DFT results

Compound; Symmetry; System; Functional; Remark; Result
gas-phase reaction IrF(NH2)⁻ → IrF⁻ + NH2; -; -; ωB97M-V//ωB97X-D3(BJ); not checked against measurements; energy change on dissociation at 0 K 3.91 eV
4H-SiC; -; Ga_Si, 4H polytype, charge 0, spin 1/2, on the hexagonal site of Si, about C1 symmetry, nucleus: C with 3 Si at 1.85 to 1.87 Å and 1 Ga at 2.06 Å, with the most spin; PBEsol on HSE06 geometries; -; "isotropic ¹³C hyperfine coupling constant 7.54 MHz; dipolar ¹³C hyperfine coupling constant T (A∥ = a_iso + 2T) 11.3 MHz; integrated spin magnetization in the atom's Voronoi volume 0.114 electrons"
amorphous SiO2 between Ru(0001) electrodes with 1.1 more O per nm²; -; "O atom (bonded to 1 Si at 1.58 Å and 1 Ru at 2.00 Å with an angle of 119°; 2.0 Å into the amorphous SiO2 from the electrode's outer plane) in a stack"; r2SCAN ΔSCF; "atoms' shifts narrowly missed their lab check; one small model of the interface; the shift's zero is unsure by a few tenths of an eV"; O 1s BE shift (reference: mean peak position in amorphous SiO2, 3–5.5 Å from the metal) -2.15 eV
Ru_5 cluster adsorbed on Ru(0001); -; before reaction with the surface; RPBE; the same calculation in r2SCAN+rVV10 missed its lab check; energy of the heaped or upright form less the flat-lying form 1.26 eV
A-La2O3; -; Cl_O, site 1a, local environment La: 6, O: 6, mean bond length at the site 2.94 Å; DD-RSH-CAM; -; "distance between Cl and its nearest neighbor La in the +1 charge state 2.92 Å; off-centre displacement of the Cl atom at charge +1 0.00 Å; distance between Cl and its nearest neighbor La in the 0 charge state 2.91 Å; off-centre displacement of the Cl atom at charge 0 0.00 Å"
zinc-blende BP; -; C_B, q = +1, without phonon-carrier scattering; PBEsol (partly with r2SCAN force constants) + T-matrix and Boltzmann transport; the same calculation in r2SCAN missed its lab check on dopants that give free carriers; "kL (300 K, defect conc. 1e17 cm⁻³) 495 W/m·K; kL (300 K, defect conc. 1e18 cm⁻³) 495 W/m·K; phonon thermal conductivity at 300 K and a defect density of 1 × 10¹⁹ cm⁻³ 492 W/m·K; 300 K lattice thermal conductivity at a defect density of 1E20 cm-3 466 W/m·K; lattice thermal conductivity (LTC) with 1 × 10^21 defects/cm^3 at T = 300 K 340 W/m·K"
a-InZnO (In:Zn = 2:1); -; O atom (bonded to 1 In and 3 Zn at 1.91 to 2.22 Å), sample 1, generated by quenching, no defect introduced; LAK on r2SCAN geometries; "such values missed their lab check; a learned potential made the glass"; nuclear quadrupole coupling constant C_Q of ¹⁷O 2.79 MHz
ScRu6P4; P-6m2; r2SCAN structure; LAK + Boltzmann transport with a constant mean free path; not checked against measurements; "three-axis average of the transverse orbital MR at a field-mean free path product of 100 T nm 1.6 %; three-axis average of the transverse orbital MR at a field-mean free path product of 1000 T nm 47 %; three-axis-averaged longitudinal orbital magnetoresistance at Bλ = 100 T·nm 0.93 %; three-axis-averaged longitudinal orbital magnetoresistance at Bλ = 1000 T·nm 25 %"
the gas-phase dissociation Zn(NHMe) → Zn + NHMe; -; -; PBE0-D3(BJ)//ωB97X-D3(BJ); not checked against measurements; bond dissociation energy at 0 K 0.65 eV
acetic acid adsorbed on aminated monoclinic HfO2(001), with 3.8 bridging NH2 and 3.8 bridging OH per nm²; -; coverage 0.95 per nm², reacted: split into C2H3O2 (on Hf) and H (on N), 1 O-H bond opened; RPBE-D3//r2SCAN+rVV10; "not checked against measurements; the surface is metastable, as it has a lower form; other products may be lower"; reaction energy for chemisorption from the gas, with reaction at the surface (negative = exothermic) -1.46 eV
SiMe2Cl2 adsorbed on bare TiN(100); -; coverage 0.86 per nm², reacted: split into SiC2H6Cl (on Ti) and Cl (on Ti), 1 Si-Cl bond opened; r2SCAN+rVV10; "this method missed its lab check; other products may be lower"; reaction energy for chemisorption from the gas, with reaction at the surface (negative = exothermic) -1.78 eV
first transition state in the aqueous cleavage of the Si-N bond of Si(NHSiH3)(OSiH3)(OH)-NHSiH3 (a cluster model of silicon oxynitride) by acid hydrolysis with H3O⁺; -; "3 further explicit waters, etchant at 1 mol/L, associative path; at this point: Si-O forms"; ωB97M-V/SMD//B3LYP-D4; -; "WBI(Si–N_leaving) 0.49; IAO partial charge of the central Si 1.84 e; q_IAO(leaving N) -0.94 e; WBI(Si–O, forming) 0.17"
gas-phase silylation Ni(acac)2 + SiH4 → Ni(SiH3)(acac) + Hacac; -; Hacac: acetylacetone (enol), acac: acetylacetonate; r2SCAN-D4//ωB97X-D3(BJ) (ωB97X-V for some structures); "not checked against measurements; the saddle lies below the separated products; a ground state's spin is unsure"; enthalpic barrier at 298 K from infinitely separated reactants along the triplet reaction path 111.7 kJ/mol
InGaZnO4 (R3m) with Sb on 6.25% of the In sites (7.7×10²⁰ cm⁻³); -; crystal with Ga and Zn in separate layers, periodic array of neutral dopants, at the undoped r2SCAN lattice, no spin-orbit coupling; DFT-r2SCAN; not checked against measurements; "conduction-band velocity normalised to the undoped value, after correction for supercell folding, at the energy to which one electron per dopant would fill the band 0.98; spectral weight of the unfolded conduction band at the level corresponding to one electron per dopant 79 %; Sb character of the CB (at EF for 1 e⁻ per dopant) 3.8 %; percentage contribution of the replaced atom to the undoped conduction band, at the level it would fill to if each dopant gave one electron 1.8 %"
Li3In2; R-3m; r2SCAN structure; DFT-HSE06; -; "Sharvin conductance per unit area through the (0001) plane 0.371 ×10¹⁵ S/m²; Sharvin conductance per unit area through the (10-10) plane 0.462 ×10¹⁵ S/m²; Sharvin conductance per unit area through the (11-20) plane 0.463 ×10¹⁵ S/m²; Sharvin conductance per unit area through the (10-11) plane 0.444 ×10¹⁵ S/m²"
2H-WS2; P63/mmc; interstitial Ta, in the growth that favours it most, with chemical potentials relative to the elements of -1.08 eV for Ta; r2SCAN+rVV10 with HSE06 band edges; "a lower state may be missing; not converged with the cell's size; not checked against measurements"; E_f(q = +1, EF = E_VBM) 5.11 eV
Cu monomer on a monolayer of Pd strained pseudomorphically to Mo(110); -; -; r2SCAN+rVV10; the added element's arrangement is assumed; "d(ad–Pd), shortest, most stable site 2.46 Å; height h at the preferred adsorption site, above the top atom of the clean surface 1.71 Å; Bader charge q in the most favorable site 0.09 e; adatom spin moment magnitude (Hirshfeld) at the preferred adsorption site 0.00 μB"
perfect crystal of fcc Cu; -; minimal cell that admits no slip, under tension along the (310) plane normal at 0 K, no transverse strain or shear, positive stress means tension; RPBE; -; "normal stress under 33.75% tensile strain 18.2 GPa; normal stress under 34.5% tensile strain 18.2 GPa; normal stress under 36% tensile strain 18.1 GPa; normal stress under 39% tensile strain 18.0 GPa; normal stress under 42% tensile strain 17.7 GPa"
gaseous InF(NH2)2⁺; -; doublet, cation of: diamidofluoroindium; ωB97X-D3(BJ); -; "distance between the indium and fluorine atoms 1.894 Å; smallest indium–nitrogen internuclear separation (central atom to ligand) 1.950 Å; maximum In–N distance (central atom to ligand) 2.255 Å; θ_min(F–In–N) 90 degrees; largest ∠F–In–N 155 degrees; angle between two In–N bonds 114 degrees"
free-standing (111)-cut slab of CaF₂-type CeO2 (Fm-3m) containing 3 cation planes; -; no adsorbates; LDA on r2SCAN+rVV10 geometries; not checked against measurements; "surface energy (mean of both faces) 1.02 J/m²; energy relative to the bulk cubic (fluorite, Fm-3m) phase 541.8 meV per cation; absolute vacuum-level difference between the two surfaces 0.00 eV"
the reaction SiH2CH3* → CH3* + SiH2* on Si-terminated TaSi2(10-12); -; -; r2SCAN+rVV10//rev-vdW-DF2; not checked against measurements; ΔrE for separately adsorbed species -0.08 eV
Al1 N1; -; C_i, charge +3, spin 1/2, about C3v symmetry, nucleus: C with 3 N at 1.46 to 1.47 Å and 3 Al at 2.24 to 2.25 Å, part of the defect and with the most spin; r2SCAN on HSE06 geometries; "this charge is never the stable one; a lower, rearranged state exists"; integrated spin magnetization in the atom's Voronoi volume 0.518 electrons
Ga1 In1 O4 Zn1; P2/m, No. 10; Vac_Ga–W_In pair, Ga and Zn ordered in rows, charge +1, spin 1/2, on the In site with 6 O at a mean 2.19 Å, about C1 symmetry, nucleus: W with 7 O at 1.79 to 2.41 Å, part of the defect, 4.52 Å from the atom with the most spin; PBEsol on HSE06 geometries; "transition-metal guests' couplings missed their lab check; not fully relaxed; the PAW potential made test molecules' isotropic parts too large; the isotropic part lacks core polarization"; tungsten-183 isotropic HFCC -0.12 MHz
Ru9Zn7Sb8; Fm-3m; r2SCAN structure; r2SCAN + Boltzmann transport with a constant relaxation time; "this method missed its lab check on Hall coefficients for a constant mean free path; the mean Hall coefficient's sign depends on the scattering that is assumed"; normal Hall coefficient at 295 K (low field, negative for n-type conduction) -1.17 ×10⁻¹⁰ m³/C
a free-standing (100) film of 6 cation layers cut from non-polar orthorhombic (Pbcn) Hf0.5Zr0.5O2; -; indexed on a 4.9 × 5.7 × 5.2 Å cell, Hf and Zr in alternate planes, at +3% biaxial strain, bare; r2SCAN+rVV10; not checked against measurements; "effective CN in cation plane 1, numbered from the surface inward and averaged over both faces 4.5; effective CN in cation plane 2, numbered from the surface inward and averaged over both faces 5.9; effective CN in cation plane 3, numbered from the surface inward and averaged over both faces 5.9"
beta-Si3N4; -; Vac_N–Si_N pair, charge -1, spin 1/2, on the N site with 3 Si at a mean 1.74 Å and the N site with 3 Si at a mean 1.74 Å, about C1 symmetry, nucleus: N with 3 Si at 1.73 to 1.74 Å, 6.03 Å from the atom with the most spin; DFT-HSE06; this charge is never the stable one; "¹⁴N principal hyperfine coupling constant (smallest in magnitude) 6.71 MHz; intermediate-magnitude principal value of the ¹⁴N hyperfine tensor 6.85 MHz; principal ¹⁴N hyperfine coupling constant of largest magnitude 9.06 MHz; core-polarization correction to the ¹⁴N Fermi-contact hyperfine coupling -0.52 MHz"
amorphous indium gallium zinc oxide with an atomic ratio of In:Ga:Zn = 1:2:1; -; "O atom (bonded to 1 In, 2 Ga and 1 Zn; 3.17 Å from the defect) at an O vacancy (charge 0; the missing O was bonded to 1 Ga and 3 Zn; nearest metals Zn at 1.5 Å, Zn at 1.6 Å, Zn at 1.6 Å, Ga at 2.7 Å and In at 3.5 Å)"; LAK on r2SCAN geometries; "such values missed their lab check; a learned potential made the glass"; nuclear quadrupole coupling constant C_Q of ¹⁷O -1.42 MHz
wurtzite GaN with Ca on 16.7% of the cation sites and Sn on 16.7% of the cation sites; -; stress-free, one quasi-random Ga32Ca8Sn8N48 cell, single domain; DFT-r2SCAN; not checked against measurements; "piezoelectric coefficient e33 1.05 C m⁻²; piezoelectric coefficient e31 -0.47 C m⁻²; piezoelectric coefficient e15 -0.32 C m⁻²; e31,f -0.87 C m⁻²"
polar orthorhombic (space group No. 29) Hf0.5Zr0.5O2 co-substituted with La (12.5% of cation sites) and Ti (6.25% of cation sites) plus compensating O-site vacancies (3.12% of O sites); -; fully relaxed, single Hf13Zr13La4Ti2O62 SQS; HSE06 on r2SCAN+rVV10 geometries; not checked against measurements; calculated band gap (counting any defect levels) 4.42 eV
amorphous Al2O3; -; one He atom, at one cell's bottleneck, in a ring of 5 Al and 5 O atoms, centred 1.76 Å from the nearest atom of the undisturbed glass, closest contact He to Al 1.86 Å; r2SCAN on r2SCAN+rVV10 geometries; "not checked against measurements; a learned potential made the glass"; "permeation activation energy EP (maximum along the most favorable pathway through the glass, measured from the free gas) 1.41 eV; percolation barrier for diffusion through the glass, measured from the deepest site 1.27 eV"
N1 Ta1; P-6m2, No. 187; freestanding nanowire (growth direction [0001], diameter 0.87 nm), 16-atom Ta8N8 repeat unit; DFT-r2SCAN; "magnetic here, unlike the bulk, perhaps spuriously; another spin state competes"; "maximum atomic magnetic moment 0.49 μB; lowest signed atom-resolved magnetic moment (positive along the largest moment) -0.35 μB; Σμ_i over all atoms in the 16-atom cell 0.31 μB"
CH3-functionalized α-cristobalite SiO2(101) with 4.9 Si–CH3 sites/nm²; -; reacted hexafluorobutadiene (turned into C5H3F6 (with CH3 from the slab, on Si)), surface concentration Γ = 0.61 nm⁻²; r2SCAN on r2SCAN+rVV10 geometries; other products may be lower; ΔE_vac relative to the adsorbate-free surface 0.20 eV